Calculated properties

| Compound | Symmetry | Method | Remark | Result |
|---|---|---|---|---|
| C9H12O5 | #2 | r2SCAN+rVV10 | - | stiffness matrix element C44 4.8 GPa; stiffness matrix element C55 6.7 GPa; stiffness matrix element C66 9.7 GPa; stiffness matrix element C14 0.0 GPa; stiffness matrix element C15 1.1 GPa; stiffness matrix element C16 0.5 GPa |
| Ba2ErNbO6 | Fm-3m | HSE06 | 4f levels left out | calculated electronic band gap 4.5 eV |
| Ba2FeScAsO3 | P4/nmm | r2SCAN | - | nearest-neighbour Sc–O distance 1.97 angstrom; nearest-neighbour Fe–As distance 2.47 angstrom; nearest-neighbour Ba–O distance 2.65 angstrom |
| Ba2Rh2SnSi | P4mm | r2SCAN+rVV10 | - | absorption cross section per unit volume of a small sphere in water from 400 to 700 nm 20 μm²/μm³; absorption cross section per unit volume of a small sphere in water from 700 to 1350 nm 7.8 μm²/μm³ |
| SnSb2Te3 | P-3m1 | r2SCAN+rVV10 | - | stiffness matrix element C11 60.5 GPa; stiffness matrix element C12 35.5 GPa; stiffness matrix element C13 25.1 GPa; stiffness matrix element C33 37.2 GPa; stiffness matrix element C44 6.4 GPa; stiffness matrix element C14 -4.3 GPa |
| C16H26Cl2N2O16 | #2 | HSE06 | - | calculated minimum direct band gap 3.94 eV; calculated band gap including spin-orbit coupling 3.89 eV |
| LaRh4O8 | C2/m | r2SCAN | - | volume 14 Å³/atom |
| ZnIn2Cl2F2 | #12 | r2SCAN+rVV10 | - | average Bader volume of Zn 9.5 Å3; average Bader volume of In 27.5 Å3; average Bader volume of Cl 27.9 Å3; average Bader volume of F 13.0 Å3 |
| KSi2O4(OH) | #12 | r2SCAN | - | stiffness matrix element C46 9.0 GPa |
| BaCu5As3 | #63 | r2SCAN | - | nearest-neighbour Cu–As distance 2.43 angstrom; dNN(Cu–Cu) 2.45 angstrom; nearest-neighbour Ba–As distance 3.30 angstrom |
| W2Al3Ge | #1 | r2SCAN | - | stiffness matrix element C11 351 GPa; stiffness matrix element C12 81.5 GPa; stiffness matrix element C13 84.9 GPa; stiffness matrix element C22 357 GPa; stiffness matrix element C23 83.9 GPa; stiffness matrix element C33 420 GPa |
| Ta3MoS8 | Cm | r2SCAN+rVV10 | - | maximum local spin magnetic moment μ_spin within a sphere 0.32 μ_B |
| Cs2AgLuF6 | #225 | r2SCAN | - | effective mass of electrons 0.53 m0 |
| Ba3Au4In4 | #71 | r2SCAN | - | average Bader charge of Ba 1.30 e; average Bader charge of Au -1.10 e; average Bader charge of In 0.12 e |
| BaN2Br2 | P-3m1 | r2SCAN | - | non-SOC r2SCAN band gap 4.44 eV |
| TlRh(CO3)2 | #148 | r2SCAN | - | nearest-neighbour C–O distance 1.29 angstrom; nearest-neighbour Rh–O distance 2.04 angstrom; nearest-neighbour Tl–O distance 2.82 angstrom |
| ZrTi3Si4 | Pm | r2SCAN | - | formation energy from the elements -0.8 eV per atom |
| LaGa2 | #191 | r2SCAN | - | real part of the dielectric function at 633 nm 3.4; imaginary permittivity ε″ at 633 nm 14 |
| CsMgAuS2 | #67 | r2SCAN+rVV10 | - | electron effective mass along b 0.38 m0; effective electron mass in the c direction 0.43 m0; electron m* (∥ a) 0.54 m0 |
| La2GeSb4 | P-4m2 | r2SCAN+rVV10 | - | density of states at the Fermi energy including spin-orbit interaction 0.33 per eV per atom |
| Na4LiV3O8 | #12 | r2SCAN+U | - | energy above the hull (EAH) 55 meV per atom; volumetric mass density 3.89 g/cc |
| VBr2Cl | #63 | HSE06 | - | maximum absolute local magnetic moment on V (atomic-sphere integration) 1.74 μ_B |
| MgHf2Zn6 | P6/mmm | r2SCAN | - | density of states at the Fermi energy including spin-orbit interaction 0.34 per eV per atom; cohesive energy per atom with spin-orbit coupling (SOC) 2.73 eV per atom |
| NaYb(BH4)4 | #15 | r2SCAN | - | energy separation to the next valence band of the same spin 0.00 eV; magnitude of the VBM offset between spin channels 0.31 eV |
| TlMnIBr2 | #11 | r2SCAN+U+rVV10 | - | effective mass of electrons 0.65 m0 |
| CaPb3Zr4O12 | #1 | r2SCAN | - | electric field gradient (EFG) Vzz at calcium nuclei 1.61 ×10²¹ V/m²; asymmetry parameter η of the Ca EFG tensor 0.43; Ca quadrupolar coupling constant CQ (absolute value) 1.59 MHz; Ca NQR frequency ν_NQR (highest line) 0.334 MHz |
| ScCr2B4 | #71 | r2SCAN | - | total magnetic moment per atom 0.0 μB per atom |
| Ba2PuZrO6 | #225 | r2SCAN+U | - | average Bader volume of Ba 23.9 Å3; average Bader volume of Pu 15.3 Å3; average Bader volume of Zr 9.9 Å3; average Bader volume of O 14.5 Å3 |
| Ca10Bi4O3 | #139 | HSE06 | - | calculated band gap including spin-orbit coupling 0.00 eV |
| Li2Mg3Cl8 | C2/m | r2SCAN | - | effective mass of electrons 0.42 m0 |
| Ba2Pd6BiAs | R-3m | r2SCAN | - | incompressibility 78 GPa |
| Ba3ZnO | Pm-3m | r2SCAN+rVV10 | - | formation energy from the elements -1.2 eV per atom |